Simulation summary

We ran r2SCAN+rVV10 with HSE06 band edges on Se on As's site in SbAs3Se6 in P21/m (site 2e at 0.36 0.25 0.95, in the growth that favours it most) (remark: further charges may be stable) and found that its formation energy with the Fermi level at midgap is 0.80 eV. When the point defect Mg_V in orthorhombic Mg2VN3 in Cmc2_1, #36 (growth conditions most conducive to defect formation) is calculated with r2SCAN with HSE06 band edges (remark: further charges may be stable), the formation energy with the Fermi level at midgap is 4.54 eV. When the point defect Zr_Y in orthorhombic YAgSe2 in P2_12_12_1, #19 (growth conditions most conducive to defect formation) is calculated with r2SCAN with HSE06 band edges, the formation energy with the Fermi level at midgap is 0.95 eV. When the point defect C_Al in cubic TiFeRhAl in F-43m, #216 (growth conditions most conducive to defect formation) is calculated with r2SCAN with HSE06 band edges (remark: further charges may be stable), the formation energy with the Fermi level at midgap is 6.10 eV.